Calculated properties

Crystal  Symmetry  Method  Result
Al7Ag4  Cm, #8  r2SCAN  unscreened intraband plasma energy 7.36 eV; smallest principal value of unscreened ħω_p 6.63 eV; energy of the lowest-lying plasmon 14.82 eV; plasmonic figure of merit −ε′/ε″ at 633 nm 1.1; absorptance averaged over the solar spectrum in the opaque limit 18 %; daylight transmission at 10 nm thickness 15 %
CrAlLi4O6  C2, #5  r²SCAN+U  volume per atom 8 Å³ per atom
AuF  P21/m  r²SCAN+rVV10  maximum ρλ over the transport axes 578 ×10⁻¹⁶ Ω m²
Ta2Mn2Ba6Na2O17  P-3m1, #164  r²SCAN+U  magnitude of the Mn spin magnetic moment with spin-orbit coupling 1.53 Bohr magnetons; spin contribution to the total magnetic moment with SOC 4.00 μB per formula unit
BaYCuTe3  P21/m  r²SCAN+rVV10  Ba 5p orbital occupancy per atom 6.0; occupied Ba 5p band centre relative to the VBM -13.76 eV; Y 4d orbital occupancy per atom 1.9; Cu 3d orbital occupancy per atom 9.9; occupied Cu 3d band centre relative to the VBM -2.17 eV; Te 5s orbital occupancy per atom 1.8
Ca2YAu6  C2/m  r2SCAN  average Bader charge of Ca 1.41 e; average Bader charge of Y 1.82 e; average Bader charge of Au -0.77 e
AlRhVHf  F-43m, #216  r²SCAN shifted to the HSE06 gap  n∞ 4.24; high-frequency relative permittivity 18.0; RI at 589 nm 5.49; lowest photon energy with direct absorption coefficient α_dir ≥ 1 μm⁻¹ 1.40 eV; calculated absorption onset energy minus bandgap 0.21 eV; lowest photon energy with direct absorption coefficient α_dir ≥ 10 μm⁻¹ 2.12 eV
Al4Ga2Zn  P21/m, #11  r2SCAN  interband ε2 at 0.5 eV 274; interband ε2 at 0.75 eV 139; interband ε2 at 1 eV 84; interband ε2 at 1.25 eV 55; interband ε2 at 1.5 eV 35; interband ε2 at 2 eV 17